GaN, N-site vacancy adjacent to a Mn substitutional on Ga (V_N–Mn_Ga), μ_tot(q = +2) = 3 μB, μ_tot(q = +1) = 4 μB
functional: DD-r2SCAN
remark: such barriers missed their lab check, and real ones can be far lower
electron capture barrier from Marcus theory (initial charge state +2): 1.77 eV
hole capture barrier from Marcus theory (initial charge state +1): 0.00 eV